## W2Co4CuNi (space group P4/nmm, tetragonal)
MACE-MPA-0 (machine-learned potential) results
bulk modulus: 256 GPa

## Co2PdGeSi2 (space group P4/mmm, tetragonal), at a pressure of 3 GPa
PBEsol+SOC results
remark: doubtful: the result may owe much to the strain of another method's geometry
density of states within about 0.2 eV of the Fermi level: 0.631 states/eV per atom

## ordered In0.6Ga0.4As (space group C2, monoclinic)
r2SCAN results
density: 5.474 g/cm³
mean distance to the nearest neighbour: 2.514 Å
lattice constant a: 13.21 Å
lattice constant b: 5.934 Å
lattice constant c: 9.349 Å
β of the conventional cell: 134.7 °

## PuIn2 (space group Fd-3m, cubic)
LDA results
volume: 24 Å³ per atom

## GeCl3F3Si (space group C2/m), at 3 GPa
r²SCAN+rVV10+SOC results
volume: 19 Å³ per atom

## C8H20AsLiO4 (space group C2/c, monoclinic), at a pressure of 9 GPa
rVV10 results
volume: 7 Å³ per atom

## MgGa2S4 (space group R3m, rhombohedral)
SevenNet-0 (machine-learned potential) results
lowest optical phonon at the zone centre (negative if imaginary): 43.17 cm⁻¹

## NaLi2Rh3O6 (space group R-3)
TPSS results
theoretical band gap: 1.6 eV